First-principles data

Calculations on GaVF6 (#148) with r2SCAN+U yield a Vzz(Ga) of -0.40 ×10²¹ V/m², a Ga quadrupolar asymmetry parameter ηQ of 0.00, a Ga NQCC (absolute value) of 1.66 MHz, a highest NQR transition frequency for Ga of 0.830 MHz, a Vzz(V) of 8.17 ×10²¹ V/m² and a V quadrupolar asymmetry parameter ηQ of 0.00.
Calculations on Mg2IrSn (#194) with r2SCAN yield a Vzz(Mg) of -0.98 ×10²¹ V/m², a Mg quadrupolar asymmetry parameter ηQ of 0.00, a Mg NQCC (absolute value) of 4.71 MHz, a highest NQR transition frequency for Mg of 1.41 MHz, a Vzz(Sn) of 31.7 ×10²¹ V/m² and a Sn quadrupolar asymmetry parameter ηQ of 0.00.
Calculations on YMgPd2Ga2 (P-3m1) with r2SCAN yield a Vzz(Y) of -3.35 ×10²¹ V/m², an Y quadrupolar asymmetry parameter ηQ of 0.00, a Vzz(Mg) of 0.25 ×10²¹ V/m², a Mg quadrupolar asymmetry parameter ηQ of 0.00, a Mg NQCC (absolute value) of 1.19 MHz and a highest NQR transition frequency for Mg of 0.356 MHz.
Calculations on C5H22B11NSn (P-1) with r2SCAN+rVV10 yield a Vzz(N) of -2.17 ×10²¹ V/m², a N quadrupolar asymmetry parameter ηQ of 0.68, a N NQCC (absolute value) of 1.07 MHz, a highest NQR transition frequency for N of 0.987 MHz, a Vzz(Sn) of -17.3 ×10²¹ V/m² and a Sn quadrupolar asymmetry parameter ηQ of 0.05.
Calculations on BaAgAu2Zn2 (#164) with r2SCAN yield a Vzz(Zn) of 5.84 ×10²¹ V/m², a Zn quadrupolar asymmetry parameter ηQ of 0.00, a Zn NQCC (absolute value) of 17.2 MHz and a highest NQR transition frequency for Zn of 5.17 MHz.
With r2SCAN, we obtain for MoPd12In3 (#123) a Vzz(Mo) of 0.41 ×10²¹ V/m², a Mo quadrupolar asymmetry parameter ηQ of 0.00, a Mo NQCC (absolute value) of 0.220 MHz and a highest NQR transition frequency for Mo of 0.066 MHz.
With r2SCAN, we obtain for ThRh2B2C (#139) a Vzz(B) of -1.30 ×10²¹ V/m², a B quadrupolar asymmetry parameter ηQ of 0.00, a B NQCC (absolute value) of 1.27 MHz, a highest NQR transition frequency for B of 0.636 MHz, a Vzz(C) of -1.79 ×10²¹ V/m² and a C quadrupolar asymmetry parameter ηQ of 0.00.
With r2SCAN+rVV10, we obtain for RbGa2I8 (#12) a Vzz(Rb) of -2.39 ×10²¹ V/m², a Rb quadrupolar asymmetry parameter ηQ of 0.06, a Rb NQCC (absolute value) of 7.73 MHz, a highest NQR transition frequency for Rb of 3.87 MHz, a Vzz(Ga) of 4.09 ×10²¹ V/m² and a Ga quadrupolar asymmetry parameter ηQ of 0.19.